{"formula": "HfMn", "sg": "No. 221", "xc": "r2SCAN", "remark": "the magnetic order is undecided", "total magnetic moment per atom [Bohr magnetons per atom]": 1.18}
{"formula": "As16S17", "sg": "No. 3", "xc": "HSE06+D3", "total magnetic moment per atom [Bohr magnetons per atom]": 0.00}
{"formula": "Hf2CSb", "sg": "No. 194", "xc": "optB86b-vdW", "total magnetic moment per atom [Bohr magnetons per atom]": 0.00}
{"formula": "V2RuB2", "sg": "No. 65", "xc": "r2SCAN", "total magnetic moment per atom [Bohr magnetons per atom]": 0.00}